Q: What does Meep, on r²SCAN give for AlNi3O6 (No. 146)?
A: The polarization extinction ratio (PER) of the wire grid at 248 nm is 15.3 dB and the pass-axis transmittance of the wire grid at 248 nm is 41 %.

Task: estimate the an index that was given by hand result for Cr2NaTe4 (No. 10) (gap: HSE06, wavelength: 248, period: 100, width: 30, height: 150) (remark: with an index that was given by hand).
Answer: polarization extinction ratio (PER) of the wire grid at 248 nm 22.1 dB, pass-axis transmittance of the wire grid at 248 nm 44 %, 248 nm refractive index (RI) of the film 1.64 and imaginary part of the film's refractive index at 248 nm 1.92

Q: What does Meep, on r²SCAN+U with the gap of HSE06 give for BaV3O8 (P21/m)?
A: The polarization extinction ratio (PER) of the wire grid at 248 nm is 10.1 dB and the pass-axis transmittance of the wire grid at 248 nm is 69 %.

Q: What does Meep, on r²SCAN give for Sc6Zr2O (C2/m)?
A: The polarization extinction ratio (PER) of the wire grid at 248 nm is 19.4 dB and the pass-axis transmittance of the wire grid at 248 nm is 43 %.

Task: estimate the Meep, on r²SCAN result for gamma-CuTi.
Answer: polarization extinction ratio (PER) of the wire grid at 248 nm 29.6 dB and pass-axis transmittance of the wire grid at 248 nm 47 %

Q: What does Meep, on r²SCAN+rVV10 with the gap of HSE06 give for IrSnTe (No. 14)?
A: The polarization extinction ratio (PER) of the wire grid at 248 nm is 34.6 dB and the pass-axis transmittance of the wire grid at 248 nm is 48 %.

Q: What does Meep, on r²SCAN give for B2 MgSc?
A: The polarization extinction ratio (PER) of the wire grid at 248 nm is 31.2 dB and the pass-axis transmittance of the wire grid at 248 nm is 44 %.

Task: estimate the Meep, on r²SCAN+U with the gap of VASP's G0W0@r²SCAN result for F6MgMn (No. 148) (gap: G0W0, wavelength: 248, period: 100, width: 30, height: 150).
Answer: polarization extinction ratio (PER) of the wire grid at 248 nm 0.0 dB and pass-axis transmittance of the wire grid at 248 nm 99 %

Task: estimate the Meep, on r²SCAN result for Ag3BaCd2 (No. 191).
Answer: polarization extinction ratio (PER) of the wire grid at 248 nm 14.3 dB and pass-axis transmittance of the wire grid at 248 nm 39 %

Q: What does Meep, on r²SCAN give for O12SnV6 (No. 148)?
A: The polarization extinction ratio (PER) of the wire grid at 248 nm is 23.6 dB and the pass-axis transmittance of the wire grid at 248 nm is 47 %.

Task: estimate the Meep, on r²SCAN+U with the gap of HSE06 result for Fe4O9Ti2 (No. 1).
Answer: polarization extinction ratio (PER) of the wire grid at 248 nm 24.4 dB and pass-axis transmittance of the wire grid at 248 nm 50 %

Q: What does Meep, on r²SCAN+rVV10 give for Ba6OP3 (No. 36)?
A: The polarization extinction ratio (PER) of the wire grid at 248 nm is 22.1 dB and the pass-axis transmittance of the wire grid at 248 nm is 45 %.

Q: What does Meep, on r²SCAN give for Fe3CoGa (R-3m)?
A: The polarization extinction ratio (PER) of the wire grid at 248 nm is 22.2 dB and the pass-axis transmittance of the wire grid at 248 nm is 44 %.

Task: estimate the Meep, on r²SCAN+rVV10 result for Cu2ZnGeTe4 (I-4).
Answer: polarization extinction ratio (PER) of the wire grid at 248 nm 34.8 dB and pass-axis transmittance of the wire grid at 248 nm 44 %

Task: estimate the Meep, on r²SCAN result for Au4RbSb4 (No. 137).
Answer: polarization extinction ratio (PER) of the wire grid at 248 nm 18.1 dB and pass-axis transmittance of the wire grid at 248 nm 43 %

Q: What does Meep, on r²SCAN with the gap of HSE06 give for In6O12Re (No. 148)?
A: The polarization extinction ratio (PER) of the wire grid at 248 nm is 20.0 dB and the pass-axis transmittance of the wire grid at 248 nm is 48 %.